{"compound": "AlN", "system": "Sc_Al-Hf_Al associate, charge 0, spin 1/2, about C1 symmetry, nucleus: Al with 4 N at 1.88 to 1.89 Å, 5.4 Å from the atom with the most spin", "method": "DD-PBE0 on HSE06 geometries", "quadrupole coupling constant C_Q(²⁷Al) [MHz]": 1.73, "net spin within the atom's Voronoi cell [electrons]": 0.005}
{"compound": "θ-Al₂O₃", "space_group": "C2/m", "system": "V_O-V_O associate, charge -1, spin 1/2, on the O site with 3 Al at a mean 1.83 Å and the O site with 3 Al at a mean 1.79 Å, about C1 symmetry, nucleus: Al with 3 O at 1.79 to 1.84 Å, 3.15 Å from the atom with the most spin", "method": "r²SCAN on HSE06 geometries", "quadrupole coupling constant C_Q(²⁷Al) [MHz]": 11.8, "net spin within the atom's Voronoi cell [electrons]": 0.132}